Simulation summary

HSE06 gives OsKONCl$_5$ (P2$_1$/m, no. 11) a calculated band gap of 2.03 eV.
r2SCAN gives AlPd$_6$Sc$_2$ (R-3m, no. 166) a calculated band gap of 0.00 eV.
HSE06 predicts that K2Cu2NpTe4 (C2/m) has a calculated band gap of 0.58 eV.
HSE06 gives Bi$_3$SeS$_3$ (P2$_1$/m, no. 11) a calculated band gap of 0.00 eV.